| Compound | Space group | Functional | Linear specific heat coefficient at the r2SCAN level [mJ/(mol K²)] |
|---|---|---|---|
| orthorhombic calcium thorium phosphide CaTh3P4 | Cmmm | r²SCAN with the coupling to phonons | 8.75 |
| cubic scandium rhodium arsenide Sc4Rh7As6 | Im-3m | r²SCAN with the coupling to phonons | 23.51 |